DFT results

Within DFT (PBEsol), Ti2SnP (space group P6_3/mmc) is found to have a density of states within about 0.4 eV of the Fermi level of 0.703 states/eV per atom.

LaPtCuZn2 (space group P4/nmm) was studied in DFT (r2SCAN), where its density equals 9.320 g/cm³, its mean distance to the nearest neighbour equals 2.648 Å, its lattice constant a equals 4.164 Å and its mean distance from Cu to its 4 nearest neighbours equals 2.442 Å.

Cu2AlGaO4 (space group P2/c) (2 + 2 superlattice) was studied in DFT (r2SCAN), where its energy of formation equals -1.89 eV/atom.

Within DFT (PBEsol), ordered GeS0.5Te0.5 (space group Pm) is found to have a median energy of the optical transitions of 2.307 eV.

Within PET-MAD-S 1.6 (machine-learned potential), A15 Mo3Ge is found to have a volume of 15.1 Å³/atom.

CaCoAuSiGe (space group P-4m2) (2 + 2 superlattice) was studied in DFT (PBEsol), where its density of states within about 0.4 eV of the Fermi level equals 0.577 states/eV per atom, its spin polarisation near the Fermi level equals -14.92 %, its shear modulus (Hill average) equals 49.34 GPa, its Young's modulus (Hill average) equals 127.6 GPa, its largest spin moment on one atom equals 1.035 μB and its Poisson's ratio (Hill average) equals 0.293.

Within MS-B86bl, MgYCuAs2 (space group P3m1) is found to have a volume of 20.9 Å³/atom.

Within hybrid DFT (HSE06), Ba2Sr2SeSTe2 (space group Pmm2) (1 + 1 superlattice) is found to have an energy of formation of -2.09 eV/atom.

Within hybrid DFT (HSE06), ordered NbSe0.5S0.5 (space group Pmm2) (1 + 1 superlattice) is found to have a calculated band gap of 0.00 eV.

Within PBEsol+DMFT, CrMoP2 (space group P-3m1) (3 + 3 superlattice) is found to have a largest lasting moment of a d shell in the paramagnet of 0.372 μB, a largest instantaneous moment of a d shell of 1.969 μB and a mass enhancement of the quasiparticles of 1.301.

ordered GeAs0.5P0.5 (space group Aem2) (4 + 4 superlattice) was studied in hybrid DFT (HSE06) (remark: doubtful: it includes the strain energy of another functional's geometry), where its energy of formation equals 0.10 eV/atom.

A15 Ta3Sb was studied in WC (remark: doubtful: it includes the strain energy of another functional's geometry), where its energy of formation equals -0.09 eV/atom.

NiPdAl (space group P4/nbm) (2 + 2 superlattice) was studied in HSE12s, where its volume equals 13.4 Å³/atom.

PbFCl-type lanthanum fluoride selenide was studied in DFT (PBEsol), where its hole mass (harmonic mean over directions) equals 0.455 m_e.

Within GW (G0W0@r²SCAN), MgZnSn2Sb4 (space group P222_1) (2 + 2 superlattice) is found to have a calculated band gap of 0.71 eV.

Within DFT (PBEsol), CaYSe2 (space group P4/mmm) is found to have a density of states within about 0.4 eV of the Fermi level of 0.309 states/eV per atom.

Ca2MgBeSb2H2 (space group P3m1) (1 + 1 superlattice) was studied in GLLB-SC, where its mean electron mass equals 0.35 m_e.

AlGaSnBi2 (space group P4/mmm) (2 + 2 superlattice) was studied in DFT (PBEsol), where its density of states within about 0.4 eV of the Fermi level equals 0.534 states/eV per atom.

Within PET-OMAD-S (machine-learned potential), ordered TaMo1.5W1.5 (space group Pmmm) (1 + 1 superlattice) is found to have a bulk modulus of 256 GPa.

CoSiGe (space group P4/nbm) (2 + 2 superlattice) was studied in DFT (r2SCAN), where its volume equals 12.7 Å³/atom.

Within DFT (r2SCAN), LuHfMnNi2 (space group Pmmn) (2 + 2 superlattice) is found to have a mean distance from Lu to its 15 nearest neighbours of 3.081 Å.

UCo4Sn (space group F-43m) was studied in DFT (PBEsol), where its lattice constant a equals 6.853 Å, its density equals 12.23 g/cm³, its mean distance to the nearest neighbour equals 2.541 Å and its mean distance from Co to its 6 nearest neighbours equals 2.423 Å.

Cu3Ag3Sn2 (space group P2_1/m) (2 + 2 superlattice) was studied in DFT (PBEsol), where its energy of formation equals 0.01 eV/atom.

Within DFT (PBEsol), AgCuCdSnSe2S2 (space group C2) (1 + 1 superlattice) is found to have a volume of 23.8 Å³/atom.

Pt3Rh3Mg4In2 (space group P4/mmm) (1 + 1 superlattice) was studied in r²SCAN+D3(BJ)-ATM (remark: doubtful), where its density of states within about 0.4 eV of the Fermi level equals 0.246 states/eV per atom.

VCr2 (space group Fd-3m) was studied in DFT (r2SCAN) (remark: doubtful: two programs disagree under PBEsol), where its refractive index at 589 nm equals 4.688, its extinction coefficient at 589 nm equals 4.910 and its refractive index at 193 nm equals 0.896.

Within MACE-MPA-0 (machine-learned potential), VFe2NiPt (space group P2/c) (2 + 2 superlattice) is found to have an energy of formation of -0.19 eV/atom.

MgCdTeSe (space group P4mm) (4 + 4 superlattice) was studied in DFT (r2SCAN), where its volume equals 24.8 Å³/atom.

TiAg (space group Pmma) was studied in LDA (VWN) (remark: doubtful: the result may owe much to the strain of another method's geometry), where its largest spin moment on one atom equals 0.471 μB.

TiNbPt2Si2 (space group Pmc2_1) (1 + 1 superlattice) was studied in WC (remark: doubtful: it includes the strain energy of another functional's geometry), where its energy of formation equals -0.97 eV/atom.

rutile-type calcium bromide was studied in GW (G0W0@LDA), where its calculated band gap equals 6.74 eV.

La2Pd4Sb2AsP (space group P-4m2) (1 + 1 superlattice) was studied in hybrid DFT (HSE06), where its energy of formation equals -1.13 eV/atom.